DFT (PBE) gives Al4Pt3Ir (space group Pm, monoclinic) a formation energy from the elements of -0.86 eV per atom.

GW (G0W0@PBE) gives MoSTe (space group R3m) (-1.5% biaxial strain in the (0001) plane) a calculated Eg of 0.71 eV.

rVV10 gives boron nitride (space group P63/mmc, hexagonal) ((0001) biaxial strain, ε∥ = +1%, ε⊥ = 0) a mean nearest-neighbour (NN) spacing of 1.467 Å, a minimum distance from B to its nearest neighbors of 1.467 Å and a d_max from B to its first coordination shell of 1.467 Å.

MACE-MPA-0 (machine-learned potential) gives Zr2CN (space group P4/mmm) an incompressibility of 256 GPa.